amorphous-phase InGaZnO4, 13 O atoms (those within 4 Å of the defect) at an O vacancy (charge +2; the missing O was bonded to 1 In, 1 Ga and 2 Zn; nearest metals Zn at 1.9 Å, Ga at 2.1 Å, Zn at 2.5 Å, In at 3.0 Å and Ga at 3.1 Å) by DFT-r2SCAN (remark: not checked against measurements; a learned potential made the glass; without the cell's charged background, about 0.2 eV higher per unit of positive charge) → site-averaged initial-state O 1s CLBE shift relative to the same sites without the defect 0.29 eV
Hf0.5Zr0.5O2 in the antipolar orthorhombic phase, space group Pbca (No. 61), coherent with the (001) plane of the polar phase at +3% biaxial strain, in its own most stable orientation, one SQS supercell (Hf16Zr16O64) by HSE06 on r²SCAN+rVV10 geometries (remark: not checked against measurements) → top of the occupied states relative to that of the polar orthorhombic Pca2_1 film, anion-aligned -0.08 eV, conduction band minimum relative to that of the polar Pca21 film (aligned at the anions) -0.33 eV
dissociative electron capture by gaseous GeOCl2 to give GeCl2 + O⁻ by PBE0-D3(BJ)//ωB97X-D3(BJ) (remark: not checked against measurements) → minimum energy thermochemically required for the reaction at 0 K 1.82 eV
the aqueous cleavage of the Si-N bond of Si(CH3)(NH2)2-NHSiH3 (a cluster model of SiCN) by OH⁻, 3 further explicit waters, etchant at 1 mol/L, associative path by PBE0-D3(BJ)/SMD//B3LYP-D4 (remark: this method missed its lab check) → reactant-complex free energy at 25 °C, referenced to the free reactants 24.5 kJ mol⁻¹, ΔG‡(TS1) vs. separated reactants (Si–O formation, 25 °C) 67.5 kJ mol⁻¹, Gibbs free energy of the intermediate (adduct) relative to the separated reactants at 25 °C 56.3 kJ mol⁻¹, ΔG(separated reactants → TS2) for Si–N bond cleavage with transfer of hydrogen at 25 °C 71.2 kJ mol⁻¹, relative free energy of the product complex (PC) at 25 °C, with the sum of the isolated reactants set to zero -21.2 kJ mol⁻¹
gas-phase dissociation SiCl2(NMe2)2⁻ → SiCl(NMe2)2 + Cl⁻ by ωB97M-V//ωB97X-D3(BJ) (remark: not checked against measurements; the ion is at best metastable; a dipole-bound anion wouldn't show in this basis) → dissociation energy D_0 1.18 eV
Mo3Al (Pm-3n), Ti_Mo defect by LAK + defect scattering theory (remark: not checked against measurements) → residual resistivity per atomic percent in the dilute limit 6.72 μΩ cm per at.%
antipolar Pbca phase of HfO2 with Mg substituted on 3.12% of the cation sites and 1.56% of the O sites vacant for charge compensation, coherent with the (111) plane of the polar phase at +2% biaxial strain, in its own most stable orientation, one SQS supercell (Hf31MgO63) by r²SCAN+rVV10 (remark: not checked against measurements) → energy relative to the polar orthorhombic Pca2_1 film -3.9 meV per formula unit
strontium titanate (SrTiO3) (Pm-3m), cubic perovskite, (110)[1-10] shear, remaining stress components relaxed by DFT-r2SCAN (remark: in r2SCAN the structure is unstable, or nearly so, even before it's strained) → shear stress (true) at 21% applied shear strain 20.4 GPa, shear stress (true) at 24.5% applied shear strain 21.9 GPa, shear stress (true) at 28% applied shear strain 22.8 GPa, shear stress (true) at 31.5% applied shear strain 23.3 GPa, shear stress (true) at 35% applied shear strain 23.2 GPa, shear stress (true) at 38.5% applied shear strain 22.7 GPa
gaseous PdO(OH)⁺, triplet, cation of: hydroxooxopalladium by PBE0-D3(BJ)//ωB97X-D3(BJ) → electronic energy of the quintet relative to the triplet 0.22 eV
amorphous oxide of In and Ga in the atomic ratio 3:1, O atom (neighbours In at 2.07 Å (which has 4 O), In at 2.15 Å (6 O), In at 2.20 Å (6 O); 2.83 Å from the defect) at an O vacancy (charge 0; the missing O was bonded to 2 In and 1 Ga; nearest metals Ga at 1.6 Å, In at 2.0 Å, In at 2.2 Å, Ga at 3.0 Å and In at 3.5 Å), 1 eV smearing, energy calibration from the experimental ZnO peak position by r²SCAN with a full core hole (remark: such values missed their lab check; a learned potential made the glass) → O K-edge onset energy (σ = 0.25 Mb) 531.04 eV, absorption-weighted mean photon energy ⟨E⟩ at the O K edge from 528 to 548 eV 538.14 eV, energy position of peak 1 of 3 in the O K-edge X-ray absorption near-edge structure 532.8 eV, E_peak (O K-edge XAS, 2nd of 3 peaks) 539.5 eV, O K-edge photoabsorption peak location (no. 3 of 3) 543.9 eV
gaseous WFCl3⁺, doublet, cation of: trichlorofluorotungsten by ωB97X-D3(BJ) → tungsten–fluorine distance 1.802 Å, W–Cl distance (center to ligand) 2.174 Å, minimum Cl-W-Cl angle 106 degrees, largest ∠Cl–W–Cl 111 degrees, minimum bond angle θ(Cl–W–F) 106 degrees, largest chlorine–tungsten–fluorine bond angle 123 degrees
amorphous In-Ga-Zn oxide (In:Ga:Zn = 1:2:1), O atom (of those within 4 Å) whose 1s level changes most at an O vacancy (charge 0) by LAK ΔSCF on r²SCAN geometries (remark: not checked against measurements; a learned potential made the glass; some sites include a lasting rearrangement of the glass) → average O 1s binding energy shift of 16 sites with respect to the O average in the defect-free film -0.23 eV, O 1s BE shift vs. the defect-free film's O mean (lowest of 16 sites) -1.15 eV, O 1s core-level shift (CLS) from the mean O 1s BE of the defect-free film, maximum across 16 sites 0.66 eV, O 1s ΔBE spread (1σ over 16 sites) 0.61 eV, relative O 1s binding energy (O mean in the defect-free film set to zero), mean across the 4 sites with 2 Ga + 1 Zn coordination 0.10 eV, mean shift in O 1s core-electron binding energy (ΔCEBE) across the 4 sites whose first coordination shell is 1 In, 1 Ga and 1 Zn, measured from the O average in the defect-free film -0.80 eV
dissociative electron capture by gaseous LaCl3(PH3) to form the LaCl3⁻ anion and neutral PH3 by PBE0-D3(BJ)//ωB97X-D3(BJ) (remark: not checked against measurements) → minimum energy thermochemically required for the reaction at 0 K -0.76 eV
gaseous CrOF2, name: difluorooxochromium by CCSD(T)//ωB97X-D3(BJ) (remark: not checked against measurements; spin-contaminated) → ionization energy without geometry relaxation 11.75 eV, adiabatic IP 11.21 eV
adsorbate-free Ge(001)-(2×1), neutral B atom on Ge's site, 1.28 nm² surface cell by r²SCAN+rVV10 (remark: this method missed its lab check) → ΔE(9→top), negative when favorable 0.06 eV, layer-9-to-layer-3 segregation energy, inter-row position, negative values favour segregation 0.31 eV, E_seg, 9th → 3rd layer, under a dimer row (negative if favorable) 0.04 eV, E(layer 4, between dimer rows) − E(layer 9) 0.21 eV, E_seg(9→4), site below a dimer row, negative = favourable -0.18 eV, sixth-layer segregation energy, referenced to the ninth layer, negative if favourable -0.01 eV
the reaction Ir(C2H4)(CO)3* → Ir(CO)3* + C2H4* on Ir(111) by harmonic transition-state theory on rev-vdW-DF2 (remark: this method missed its lab check on barriers; an earlier saddle may be higher) → log10 of the backward rate constant in site⁻¹ s⁻¹ at 300 °C and unit coverages 4.0